Computed values

Ca3Pt2In3 intermetallic in P-62m, no. 189 by vdW-DF-cx (remark: doubtful: it includes the strain energy of another functional's geometry) => formation energy per atom -0.67 eV/atom
Ti2Al intermetallic in P63/mmc, no. 194 by DFT-r2SCAN => DOS near EF (about ±0.4 eV) 0.986 states/eV per atom
rubidium triiodide(010) surface in Pnma, no. 62, film thickness 13.1 Å by DFT-HSE06 => CBM depth below vacuum 3.68 eV
ZrMnRh2 intermetallic in Fm-3m, no. 225 by PBEsol+DMFT => largest long-lived d-shell local moment in the paramagnetic state 3.980 Bohr magnetons, largest instantaneous d-shell moment m_inst 4.075 Bohr magnetons
Fe3Ga intermetallic in Cmcm, no. 63 by DFT-r2SCAN => DOS near EF (about ±0.4 eV) 0.579 states/eV per atom, near-EF spin polarization -41.74 %, maximum local spin moment 2.511 Bohr magnetons; vs measured: Fe3Ga (Fm-3m): ordered moment 2.18 μB (for Fe, 298 K, site D)
InAl2As3 in Cc, (010) surface, 6.2 Å film by DFT-HSE06 => E_vac − E_VBM 5.62 eV
V2Pd intermetallic in Fd-3m, no. 227, neutral N in an interstitial position (N(i)), in the palladium-rich limit, using a cell of 24 atoms by vdW-DF3-opt1 (remark: doubtful: it includes the strain energy of another functional's geometry) => ΔEf -0.16 eV
Ga6N4PAs in P3m1, no. 156, Sn-on-Ga substitution (Sn(Ga)) (site 5 of 6), 1 of 18 replaced by WC => theoretical E_gap (HOMO-LUMO) 0.000 eV
Pd3Ag4 intermetallic in Immm, no. 71, (100) slab, film thickness 7.0 Å by HSEsol (remark: doubtful: it includes the strain energy of another functional's geometry) => surface energy σ 1.40 J m-2
Fe4Pt3Pd intermetallic in P4/mmm, no. 123 by DFT-r2SCAN => lattice parameter a 5.463 Å, lattice parameter c 3.715 Å
H2FePO5 in C2/c, Mn substituting for Fe, 1 in 4 by DFT-r2SCAN (remark: not the ground state; doubtful: the cell isn't fully relaxed) => total spin magnetic moment of the cell 19 Bohr magnetons, maximum local spin moment 4.073 Bohr magnetons
IrCo5 intermetallic in Cm, no. 8, (010) slab, film thickness 3.8 Å by DFT-PBEsol => theoretical VBM–CBM gap 0.00 eV
yttrium zirconium antimonide Y5ZrSb6 in C2/m, no. 12 by DFT-r2SCAN => separation of the closest pair of atoms 2.986 Å
gallium aluminum antimonide Ga5Al2Sb7 in P1, no. 1, Si-on-Ga substitution (Si(Ga)) (site 1 of 3), 1 of 10 replaced by DFT-r2SCAN (remark: doubtful) => substitution energy E_sub 1.59 eV
Sr2Au4AgZn3 intermetallic in C222, no. 21, Co-on-Zn substitution (Co(Zn)) (5-fold site), 1 of 9 replaced by DFT-PBEsol (remark: doubtful) => substitution energy E_sub 1.48 eV
manganese silicide Mn8Si in I4/mmm, no. 139 by SevenNet-l3i5 (machine-learned potential) => formation energy per atom -0.08 eV/atom